Calculated properties

[PBEsol+DMFT] Cr2Ga (I4/mmm): largest long-lived d-shell local moment in the paramagnetic state = 0.270 μ_B, max. d-shell μ_inst = 1.969 μ_B, quasiparticle mass enhancement = 1.346
[optB88-vdW] Hf₂SnS₆ (P-3m1, no. 164), pressure: 1.5 GPa: frequency of the lowest Γ-point optical mode (negative values denote imaginary frequencies) = 14.77 cm⁻¹
[r²SCAN+SOC] In₅N₄P (R3m, no. 160), pressure: 5 GPa: DOS within ~0.2 eV of E_F = 0.062 states/eV per atom
[BLYP] CdPb₃Sn₂S₆ (Pm, no. 6): cell volume per atom = 28.7 A^3/atom